| formula | space group | system | method | result |
|---|---|---|---|---|
| ordered In₀.₇₅Al₀.₂₅As | P4̄m2 | Zn_In (site 1 of 2), substituted fraction x = 1/12 | r²SCAN | cell parameter a 4.201 Å; c 12.02 Å; avg. dopant–NN distance (4 neighbors) 2.466 Å; ΔV/V (per-atom volumes) -1.570 % |
| InAl3As2Sb2 | R3m | (11-20) surface, 10.6 Å film | MACE-MPA-0+D3(BJ) (machine-learned potential) | specific surface energy 0.7 J/m^2 |
| RbNiInCl₆ (rubidium nickel indium chloride) | P312 | - | MACE-MPA-0 (machine-learned potential) | elastic constant C44 5.83 GPa; ν_VRH 0.282; longitudinal acoustic velocity (polycrystalline average) 3.126 km s⁻¹; isotropic aggregate VS 1.724 km s⁻¹; θD from elastic constants 182.1 K |
| L10 IrNb | - | Mn_Nb, substituted fraction x = 1/16 | PBEsol+DMFT | maximum dynamically screened moment of a d shell in the paramagnetic state 0.551 μ_B; instantaneous d-shell moment (maximum over sites) 2.159 μ_B |